DFT results

ordered Sr0.5Ca0.5S (P4/mmm), +3% biaxial strain in the (001) plane, other dimensions held / r²SCAN+D3(BJ) / energy relative to the unstrained cell: 19.17 meV/atom / mean in-plane stress, positive in tension: 3.850 GPa
Cd4SSeTe2 (R3m), -0.5% biaxial strain in the (0001) plane / Stillinger-Weber (force field) / energy relative to the unstrained cell: 0.429 meV/atom / mean in-plane stress, positive in tension: -0.465 GPa
ordered In0.6Ga0.4P0.8Sb0.2 (Cm), +2.25% shear strain between [100] and [010] / PBEsol / energy relative to the unstrained cell: 1.071 meV/atom / shear stress: 0.615 GPa
zinc-blende InSb (F-43m), +1% biaxial strain in the (001) plane / WC / energy relative to the unstrained cell: 0.821 meV/atom / mean in-plane stress, positive in tension: 0.549 GPa
rock-salt indium nitride, -1% uniaxial strain along [111] / GFN1-xTB (tight binding) / energy relative to the unstrained cell: 0.547 meV/atom / uniaxial stress, positive in tension: -1.331 GPa
hexagonal barium bromide, -3% uniaxial strain along [1-100] / TM / energy relative to the unstrained cell: 3.542 meV/atom / uniaxial stress, positive in tension: -1.123 GPa
AlB4N5 (I-4m2), +1% uniaxial strain along [110] / PBEsol / energy relative to the unstrained cell: 1.014 meV/atom / uniaxial stress, positive in tension: 5.136 GPa
BiSAt (P21/m), +3% uniaxial strain along [100] / r²SCAN+D3(BJ) / energy relative to the unstrained cell: 0.918 meV/atom / uniaxial stress, positive in tension: 0.271 GPa
ZnBiI (Cmcm), -0.8% uniaxial strain along [001] / LDA / energy relative to the unstrained cell: 0.145 meV/atom / uniaxial stress, positive in tension: -0.155 GPa
MgSe (R3m), +2% uniaxial strain along [1-100] / PET-MAD-S 1.6 (machine-learned potential) / energy relative to the unstrained cell: 1.538 meV/atom / uniaxial stress, positive in tension: 0.959 GPa
SrCaY2Au4Zn4 (C2/m), +2.4% biaxial strain in the (001) plane / MACE-MPA-0 (machine-learned potential) / energy relative to the unstrained cell: 6.348 meV/atom / mean in-plane stress, positive in tension: 1.826 GPa
ordered Mg0.75Zn0.25O (Pmmm), +2.4% biaxial strain in the (001) plane / PET-OMAD-S (machine-learned potential) / energy relative to the unstrained cell: 11.93 meV/atom / mean in-plane stress, positive in tension: 8.006 GPa